Computed values

With r2SCAN+rVV10, we obtain for Cu2MgSiTe4 [C2] a density of 5.23 g/cm³, an energy above competing phases of 42 meV/atom, a cohesive energy of 3.41 eV/atom and a states at Fermi level of 0.07 per eV per atom.